DFT results

crystal	method	remark	result
single Mo self-adatom on Mo(110) under 3% biaxial compression	r2SCAN+rVV10	-	distance to the nearest Mo atom (at the easiest hop's saddle) 2.34 Å; height above the clean surface's outermost atom (at the easiest hop's saddle) 1.87 Å; Bader charge (at the easiest hop's saddle) -0.04 e; magnitude of its Hirshfeld spin moment (at the easiest hop's saddle) 0.00 μB
single Ru atom adsorbed on a pseudomorphic Mo bilayer on W(110)	r2SCAN+rVV10	the added element's arrangement is assumed	distance to the nearest Mo atom (at its lowest site) 2.36 Å; height above the clean surface's outermost atom (at its lowest site) 1.78 Å; Bader charge (at its lowest site) -0.62 e; magnitude of its Hirshfeld spin moment (at its lowest site) 0.00 μB
a single F adatom on bare β-Mo2N(001)	rev-vdW-DF2	-	distance to the nearest Mo atom (at its lowest site) 1.92 Å; height above the clean surface's outermost atom (at its lowest site) 1.73 Å; Bader charge (at its lowest site) -0.67 e; magnitude of its Hirshfeld spin moment (at its lowest site) 0.00 μB